DFT results

With r2SCAN+rVV10, we obtain for a freestanding (001)-oriented tetragonal HfO2 (P42/nmc) thin film with a thickness of 6 cation layers (indexed with a = 3.6 Å, b = 3.6 Å, c = 5.2 Å, O adatoms in a peroxo configuration, 2 per 25 Å² cell on each face) (remark: not checked against measurements; it may have no barrier to the lower form; only metastable) a mean bond length of peroxide O bound to 2 cations (at the face with the higher vacuum level) of 2.12 Å and a mean Bader charge of peroxide O bound to 2 cations (at the face with the higher vacuum level) of -0.70 e.